First-principles data

[WC] TaNbN2 [Imm2], (100) facet, 4.4-Å-thick slab: average DOS within approximately ±0.2 eV of the Fermi level = 0.898 states/eV per atom
[WC] α-quartz silicon dioxide [P3221], (0001) facet, 9.1-Å-thick slab (remark: doubtful: it includes the strain energy of another functional's geometry): γ_surf = 2.41 J/m^2; vs experiment: SiO2 (quartz, P3121): mean surface energy 0.78 J/m² (powder)
[PBE] sodium [Pm-3n], (001) facet, 10.8-Å-thick slab: γ_surf = 0.23 J/m^2; vs experiment: Na (bcc, Im-3m): mean surface energy 0.273 J/m² (polycrystal, ultrasonic measurement)
[rev-vdW-DF2] HfSnS2Se2, substitutional Sb on the Sn site in a sheet, 25% Sb-doped: average DOS within approximately ±0.4 eV of the Fermi level = 0.177 states/eV per atom
[WC] 2H-silicon carbide: theoretical largest energy gap near the Fermi level = 2.167 eV, theoretical HOMO-LUMO gap = 2.167 eV; vs experiment: band gap 3.3 eV (2H)
[PBEsol] WMoSi4 [C2/m]: cell length a = 8.457 Å, lattice parameter b = 3.201 Å, c lattice constant = 6.401 Å, mass per unit volume = 8.120 g/cc, average nearest-neighbor distance = 2.594 Å, β (conventional cell) = 112.2 deg
[r²SCAN] In2AlAs3 [Pm]: theoretical energy gap = 0.76 eV
[PBEsol] CdAlGaS4 [C2]: mean atomic volume = 22.1 A^3/atom
[HSE06] GaAlO3, substitutional Zn on the Ga site in a sheet, 1 in every 7 substituted (remark: doubtful): WF = 9.16 eV
[LDA] GeBi2Te4 [R-3m], Sn substituting for Bi, 1 in 8 (remark: doubtful: it includes the strain energy of another functional's geometry): substitution energy E_sub = 0.02 eV
[r²SCAN] palladium: compression modulus = 188 GPa; vs experiment: bulk modulus 189 GPa (fcc)
[PBE] ScGaO3 [R3c], substitutional Hg on the Ga site, 1 in every 8 substituted: total spin magnetic moment of the cell = 1 μ_B, largest atomic spin magnetic moment = 0.111 μ_B